Compound; Case; Theory; Remark; Result
H loss from cyclo[C(CH2CH3)CH2CH2CH2CH2CH2]* to the surface, giving cyclo[C(CH2CH3)CH2CH2CH2CH2CH]* + H*, on Ru(0001); -; optB88-vdW//rev-vdW-DF2; the same calculation in rev-vdW-DF2 missed its lab check; E_a from the adsorbed reactant 0.54 eV
the reaction Rh(MeCp)(chd)* → Rh(cyclo[C(CH2)CHCHCHCH])(chd)* + H* on Rh(211); chd: 1,3-cyclohexadiene; rev-vdW-DF2; this method missed its lab check; "E_a from the adsorbed reactant 0.46 eV; saddle-point energy with respect to the gaseous reactant -2.69 eV"